[r²SCAN] As2BRb3 [C2/c]: shear modulus = 8 GPa, Young's modulus of elasticity = 20 GPa
[r²SCAN] Cu3Sn(150) surface [Cmcm]: specific surface energy = 1.02 J/m2
[r²SCAN] GeMgZn [F-43m]: computed electronic band gap = 0.00 eV
[r2SCAN+rVV10] KTe2F9 [P-1], (1-10) surface: specific surface energy = 0.23 J/m2
[r²SCAN] CaZn [Cmcm]: magnetization M = 0.00 μ_B/atom
[r²SCAN] CuMg2Nb2O8(100) surface [C2/c]: specific surface energy = 0.72 J/m2
[r²SCAN] C2Pr2W [P4_2/mnm]: bulk modulus K = 133 GPa
[r²SCAN] CaIn3Nd5 [P-62m] (remark: 4f moments left out): largest atomic magnetic moment = 0.31 Bohr magnetons, volume magnetization μ0M = 0.08 T, abs((N_↑ − N_↓)/(N_↑ + N_↓)) at EF = 30 %, energy of the lowest non-ferromagnetic order relative to the ferromagnetic state = 5 meV per magnetic atom
[RPBE] Fe3IrNb2(0001) surface [P6_3/mmc]: Ead of H using RPBE = -0.729 eV
[r²SCAN] C2Nb2V [R-3m]: magnetization M = 0.00 μ_B/atom
[r²SCAN] Co2Tc5 [R-3m]: largest atomic magnetic moment = 2.00 Bohr magnetons, volume magnetization μ0M = 0.66 T, abs((N_↑ − N_↓)/(N_↑ + N_↓)) at EF = 4 %, energy of the lowest non-ferromagnetic order relative to the ferromagnetic state = 10 meV per magnetic atom
[r²SCAN] AlNb6Sn(210) surface [Pm-3]: vacuum work function = 4.18 eV
[HSE] Ag2AlInSe4 [I-4]: average volume per atom = 26.5 Å3/atom
[r2SCAN+U] AsMo15O48Y16 [P-1]: D_calc = 6.21 g/cm^3, decomposition energy (negative if stable) = 34 meV atom⁻¹
[the study of a defect (r2SCAN, against HSE06's band edges)] AlCu2InS3Se [P1], Zn substitutional on Al (Zn_Al): E_form (mid-gap Fermi level, growth conditions favoring the defect) = -0.07 eV, defect formation energy at mid-gap on the lowest-energy site under the most favorable growth conditions = -0.07 eV
[r²SCAN] Pd6Si [Cmcm], (110) surface: vacuum work function = 4.74 eV